DFT results

aqueous half-reaction [Ti(H2O)7]⁴⁺ + e⁻ ⇌ [Ti(H2O)6]³⁺ + H2O | LC-ωPBE-D3(BJ)/SMD//B3LYP-D4 with no outer waters and a literature proton hydration energy (remark: the same calculation in ωB97M-V/SMD missed its lab check; the method's mean absolute error on like measurements is 0.44 V) | standard reduction potential vs SHE: 2.57 V
aqueous half-reaction [CrO2F4]²⁻ + 3 H⁺ + 3 e⁻ ⇌ [CrF4(OH)(H2O)]²⁻ | ωB97M-V/SMD//B3LYP-D4 with 12 explicit outer waters (remark: the method's mean absolute error on like measurements is 0.19 V) | standard reduction potential vs SHE: 2.02 V
aqueous half-reaction [Ru(OH)3(H2O)3] + H⁺ + e⁻ ⇌ [Ru(OH)2(H2O)4] | r2SCAN-D4/SMD//B3LYP-D4 with no outer waters (remark: the same calculation in ωB97M-V/SMD missed its lab check; the method's mean absolute error on like measurements is 0.26 V) | standard reduction potential vs SHE: -0.80 V
aqueous half-reaction [Ru(C3H4N2)(H2O)5]³⁺ + e⁻ ⇌ [Ru(C3H4N2)(H2O)5]²⁺, ligand, in any protonation state: imidazole | r2SCAN-D4/SMD//B3LYP-D4 with no outer waters and a literature proton hydration energy (remark: the same calculation in ωB97M-V/SMD missed its lab check; the method's mean absolute error on like measurements is 0.26 V) | standard reduction potential vs SHE: 0.42 V
aqueous half-reaction [CrO2F2(OH)]⁻ + H2O + 3 H⁺ + 3 e⁻ ⇌ [CrF2(OH)2(H2O)2]⁻ | r2SCAN-D4/SMD//B3LYP-D4 with no outer waters (remark: the same calculation in ωB97M-V/SMD missed its lab check; the method's mean absolute error on like measurements is 0.26 V) | standard reduction potential vs SHE: 0.88 V
the aqueous half-reaction [Fe(C3H2O4)(H2O)4]⁺ + e⁻ ⇌ [Fe(C3H2O4)(H2O)4], ligand, in any protonation state: malonate | ωB97M-V/SMD//B3LYP-D4 with 12 explicit outer waters (remark: the method's mean absolute error on like measurements is 0.19 V) | standard reduction potential vs SHE: 0.60 V
aqueous half-reaction [RuO2(OH)(H2O)2]⁺ + H2O + 2 H⁺ + 2 e⁻ ⇌ [Ru(OH)3(H2O)3]⁺ | LC-ωPBE-D3(BJ)/SMD//B3LYP-D4 with no outer waters (remark: the same calculation in ωB97M-V/SMD missed its lab check; the method's mean absolute error on like measurements is 0.44 V; a closed shell was kept, though an open one is lower) | standard reduction potential vs SHE: 1.48 V
aqueous half-reaction [Cu(C5H5N)(H2O)4]²⁺ + e⁻ ⇌ [Cu(C5H5N)(H2O)2]⁺ + 2 H2O, ligand, in any protonation state: pyridine | LC-ωPBE-D3(BJ)/SMD//B3LYP-D4 with no outer waters and a literature proton hydration energy (remark: the same calculation in ωB97M-V/SMD missed its lab check; the method's mean absolute error on like measurements is 0.44 V) | standard reduction potential vs SHE: 0.83 V
aqueous half-reaction [RuF3(H2O)3] + e⁻ ⇌ [RuF3(H2O)3]⁻ | ωB97M-V/C-PCM//B3LYP-D4 with no outer waters and a literature proton hydration energy (remark: the same calculation in ωB97M-V/SMD missed its lab check) | standard reduction potential vs SHE: -0.50 V
the aqueous half-reaction [SnCl4(H2O)2] + 2 e⁻ ⇌ [SnCl4]²⁻ + 2 H2O | r2SCAN-D4/SMD//B3LYP-D4 with 12 explicit outer waters (remark: the method's mean absolute error on like measurements is 0.30 V; a species may have a lower form) | standard reduction potential vs SHE: -0.02 V
aqueous half-reaction [VO(OH)3] + H2O + e⁻ ⇌ [VO(OH)3(H2O)]⁻ | ωB97M-V/SMD//B3LYP-D4 with no outer waters and a literature proton hydration energy (remark: this method missed its lab check; the method's mean absolute error on like measurements is 0.49 V) | standard reduction potential vs SHE: 0.21 V
aqueous half-reaction [CoF4(H2O)2]⁻ + e⁻ ⇌ [CoF4(H2O)2]²⁻ | r2SCAN-D4/SMD//B3LYP-D4 with 12 explicit outer waters (remark: the method's mean absolute error on like measurements is 0.30 V) | standard reduction potential vs SHE: 0.72 V
aqueous half-reaction [MoOF(OH)2(H2O)2] + H⁺ + e⁻ ⇌ [MoF(OH)3(H2O)2] | ωB97M-V/SMD//B3LYP-D4 with 12 explicit outer waters (remark: the method's mean absolute error on like measurements is 0.19 V) | standard reduction potential vs SHE: -0.28 V
the aqueous half-reaction [Ru(NH3)6]³⁺ + e⁻ ⇌ [Ru(NH3)6]²⁺ | ωB97M-V/SMD//B3LYP-D4 with no outer waters and a literature proton hydration energy (remark: this method missed its lab check; the method's mean absolute error on like measurements is 0.49 V) | standard reduction potential vs SHE: 0.40 V
aqueous half-reaction [FeF3(H2O)3] + e⁻ ⇌ [FeF3(H2O)2]⁻ + H2O | ωB97M-V/C-PCM//B3LYP-D4 with no outer waters and a literature proton hydration energy (remark: the same calculation in ωB97M-V/SMD missed its lab check) | standard reduction potential vs SHE: 0.24 V
the aqueous half-reaction [Co(NH3)3(H2O)3]³⁺ + e⁻ ⇌ [Co(NH3)3(H2O)3]²⁺ | r2SCAN-D4/SMD//B3LYP-D4 with 12 explicit outer waters (remark: the method's mean absolute error on like measurements is 0.30 V; a species may have a lower form) | standard reduction potential vs SHE: 0.40 V